{"formula": "Ru2Al3", "sg": "I4/mmm", "case": "Mg migration by the vacancy mechanism, on Ru's site, paired with a vacancy of Ru, rich limits set by the pure elements or spontaneous vacancies, ignoring other compounds", "xc": "optB86b-vdW on r²SCAN geometries", "remark": "the same calculation in r2SCAN missed its lab check; an upper bound; diffusion in real samples may be far faster", "activation energy of diffusion with equilibrium vacancies, Ru-rich [eV]": 5.09, "activation energy of diffusion with equilibrium vacancies, Al-rich [eV]": 3.42}
{"formula": "PtAl2", "sg": "Fm-3m", "case": "Rh migration by the vacancy mechanism, on Al's site, paired with a vacancy of Al, rich limits set by the pure elements or spontaneous vacancies, ignoring other compounds", "xc": "r²SCAN", "remark": "this method missed its lab check; diffusion in real samples may be far faster", "activation energy of diffusion with equilibrium vacancies, Pt-rich [eV]": 2.25, "activation energy of diffusion with equilibrium vacancies, Al-rich [eV]": 3.70}
{"formula": "niobium nitride (NbN)", "sg": "P-6m2, hexagonal", "case": "germanium diffusion by exchange with a vacancy, substitutional on the Nb site, paired with a Nb vacancy, chemical potentials limited by the elemental phases or spontaneous vacancy formation, competing compounds neglected", "xc": "r²SCAN", "remark": "this method missed its lab check; diffusion in real samples may be far faster", "activation energy of diffusion with equilibrium vacancies, Nb-rich [eV]": 5.75, "activation energy of diffusion with equilibrium vacancies, N-rich [eV]": 3.09}
{"formula": "zirconium silicide (ZrSi2)", "sg": "Cmcm, orthorhombic", "case": "gold diffusion by exchange with a vacancy, on Zr's site, paired with a Zr vacancy, axes c < a < b, rich limits from the pure elements or spontaneous vacancy formation, competing phases ignored", "xc": "RPBE on r²SCAN geometries", "remark": "the same calculation in r2SCAN missed its lab check; diffusion in real samples may be far faster", "activation energy of diffusion with equilibrium vacancies, Zr-rich [eV]": 6.36, "activation energy of diffusion with equilibrium vacancies, Si-rich [eV]": 4.70}
{"formula": "Os", "sg": "P63/mmc", "case": "Be migration by the vacancy mechanism, on Os's site, paired with a vacancy of Os", "xc": "optB86b-vdW on r²SCAN geometries", "remark": "the same calculation in r2SCAN missed its lab check on differences between solutes", "diffusion activation energy at the equilibrium vacancy concentration [eV]": 5.35, "activation energy of diffusion at a fixed vacancy concentration [eV]": 2.04}
{"formula": "molybdenum nitride (MoN)", "sg": "Pnma, orthorhombic", "case": "cadmium diffusion by exchange with a vacancy, substituting for Mo, with an Mo vacancy partner, cell setting b < c < a, rich conditions bounded by the elemental phases or by spontaneous vacancy formation, other compounds neglected", "xc": "PBEsol on r²SCAN geometries", "remark": "the same calculation in r2SCAN missed its lab check; the perfect host can distort, which makes this less sure; a structure wasn't relaxed in its final electronic state; diffusion in real samples may be far faster", "activation energy of diffusion with equilibrium vacancies, Mo-rich [eV]": 3.85, "activation energy of diffusion with equilibrium vacancies, N-rich [eV]": 2.78}
{"formula": "NbSi2", "sg": "P6222", "case": "Mg migration by the vacancy mechanism, on Si's site, paired with a vacancy of Si, rich limits set by the pure elements or spontaneous vacancies, ignoring other compounds", "xc": "PBEsol on r²SCAN geometries", "remark": "the same calculation in r2SCAN missed its lab check; diffusion in real samples may be far faster", "activation energy of diffusion with equilibrium vacancies, Nb-rich [eV]": 2.57, "activation energy of diffusion with equilibrium vacancies, Si-rich [eV]": 3.56}
{"formula": "vanadium nitride (VN)", "sg": "P-6m2, hexagonal", "case": "indium diffusion by exchange with a vacancy, substitutional on the V site, paired with a V vacancy, chemical potentials limited by the elemental phases or spontaneous vacancy formation, competing compounds neglected", "xc": "r²SCAN", "remark": "this method missed its lab check; a structure wasn't relaxed in its final electronic state; diffusion in real samples may be far faster", "activation energy of diffusion with equilibrium vacancies, V-rich [eV]": 6.38, "activation energy of diffusion with equilibrium vacancies, N-rich [eV]": 3.67}
{"formula": "Re", "sg": "P63/mmc, hexagonal", "case": "manganese diffusion by exchange with a vacancy, on the Re sublattice, in a pair with one Re vacancy", "xc": "r²SCAN", "remark": "this method missed its lab check on differences between solutes", "diffusion activation energy at the equilibrium vacancy concentration [eV]": 4.79, "activation energy of diffusion at a fixed vacancy concentration [eV]": 1.54}
{"formula": "nickel silicide (Ni2Si)", "sg": "Pnma, orthorhombic", "case": "tungsten diffusion by exchange with a vacancy, Ni sublattice, paired with V_Ni, lattice parameters b < a < c, rich limits at the elemental references or the onset of spontaneous vacancy formation, other compounds not considered", "xc": "PBEsol on r²SCAN geometries", "remark": "the same calculation in r2SCAN missed its lab check; diffusion in real samples may be far faster", "activation energy of diffusion with equilibrium vacancies, Ni-rich [eV]": 2.89, "activation energy of diffusion with equilibrium vacancies, Si-rich [eV]": 1.96}
{"formula": "molybdenum silicide (MoSi2)", "sg": "I4/mmm, tetragonal", "case": "bismuth diffusion by exchange with a vacancy, substitutional on the Si site, paired with a Si vacancy, chemical potentials limited by the elemental phases or spontaneous vacancy formation, competing compounds neglected", "xc": "RPBE on r²SCAN geometries", "remark": "the same calculation in r2SCAN missed its lab check; may not be converged with the cell's size; diffusion in real samples may be far faster", "activation energy of diffusion with equilibrium vacancies, Mo-rich [eV]": 1.34, "activation energy of diffusion with equilibrium vacancies, Si-rich [eV]": 2.03}
{"formula": "ZrN", "sg": "Fm-3m", "case": "Cd migration by the vacancy mechanism, on N's site, paired with a vacancy of N, rich limits set by the pure elements or spontaneous vacancies, ignoring other compounds", "xc": "r²SCAN", "remark": "this method missed its lab check; diffusion in real samples may be far faster", "activation energy of diffusion with equilibrium vacancies, Zr-rich [eV]": 3.17, "activation energy of diffusion with equilibrium vacancies, N-rich [eV]": 5.39}
{"formula": "titanium boride (TiB2)", "sg": "P6/mmm, hexagonal", "case": "indium diffusion by exchange with a vacancy, substitutional on the Ti site, paired with a Ti vacancy, chemical potentials limited by the elemental phases or spontaneous vacancy formation, competing compounds neglected", "xc": "RPBE on r²SCAN geometries", "remark": "the same calculation in r2SCAN missed its lab check; may not be converged with the cell's size; diffusion in real samples may be far faster", "activation energy of diffusion with equilibrium vacancies, Ti-rich [eV]": 10.11, "activation energy of diffusion with equilibrium vacancies, B-rich [eV]": 7.00}
{"formula": "tantalum nitride (TaN)", "sg": "P-6m2, hexagonal", "case": "antimony diffusion by exchange with a vacancy, substitutional on the N site, paired with a N vacancy, chemical potentials limited by the elemental phases or spontaneous vacancy formation, competing compounds neglected", "xc": "optB86b-vdW on r²SCAN geometries", "remark": "the same calculation in r2SCAN missed its lab check; a structure wasn't relaxed in its final electronic state; diffusion in real samples may be far faster", "activation energy of diffusion with equilibrium vacancies, Ta-rich [eV]": 6.33, "activation energy of diffusion with equilibrium vacancies, N-rich [eV]": 9.00}
{"formula": "AuAl2", "sg": "Fm-3m", "case": "Zn migration by the vacancy mechanism, on Al's site, paired with a vacancy of Al, rich limits set by the pure elements or spontaneous vacancies, ignoring other compounds", "xc": "r²SCAN", "remark": "this method missed its lab check; diffusion in real samples may be far faster", "activation energy of diffusion with equilibrium vacancies, Au-rich [eV]": 2.24, "activation energy of diffusion with equilibrium vacancies, Al-rich [eV]": 2.96}